Calculated properties

Within Boltzmann transport at a constant relaxation time (r2SCAN's bands fitted to HSE06's, with spin-orbit coupling), Zn2Ge2AsP3 [C2] (temperature: 300, bands: hse06, doping: 19) is found to have a thermoelectric power from the band structure alone for 10¹⁹ holes/cm³ at 300 K of 264 μV/K, a hole inertial (conductivity) effective mass at 300 K for p = 10¹⁹ cm⁻³ of 0.41 m_0, a N_v*K* (p-type, 10¹⁹ cm⁻³, 300 K) of 2.5, a (S²σ)_max for hole doping (CRTA, τ = 10 fs, T = 300 K) of 10.0 μW/(cm K²), a best-axis power factor S²σ at optimal hole doping at 300 K for a relaxation time of 10 fs of 11.1 μW/(cm K²) and a p-type power factor anisotropy at 300 K (best-axis peak over worst-axis value at the same doping) of 1.2.